InSb (Pmmn), (010) surface, 11.7 Å film by PBEsol (remark: doubtful: it includes the strain energy of another functional's geometry) → surface energy γ 0.41 J/m^2
ordered Ga₀.₅Al₀.₅ (Cm), (0 1 0) face, 8.9-Å-thick slab by MACE-MPA-0 (machine-learned potential) → surface energy γ 0.66 J/m^2
elemental iron (Fm3̄m), (0 0 1) face, 13.6-Å-thick slab by r2SCAN+rVV10 (remark: doubtful: it includes the strain energy of another functional's geometry) → surface energy γ 4.04 J/m^2; vs expt.: Fe (phase not stated): mean surface energy = 2.1 J/m² (generally measured just below melting point)
half-Heusler NiSbSc, (1 1 0) face, 19.2-Å-thick slab by PBEsol+U (remark: doubtful: it includes the strain energy of another functional's geometry) → surface energy γ 1.56 J/m^2
BeSe₂Zn (I4̄2d), (1 1 0) face, 9.7-Å-thick slab by SCAN (remark: doubtful: it includes the strain energy of another functional's geometry) → surface energy γ 0.50 J/m^2
L12 MnPt₃, (1 1 1) face, 4.5-Å-thick slab by r²SCAN → surface energy γ 1.77 J/m^2
AsBInN (R3m), (112̄0) face, 6.9-Å-thick slab by PET-MAD-S 1.6 (machine-learned potential) → surface energy γ 0.84 J/m^2
wurtzite AlAs (P63mc), (11-20) surface, 8.1 Å film by RPBE (remark: doubtful: it includes the strain energy of another functional's geometry) → surface energy γ 0.57 J/m^2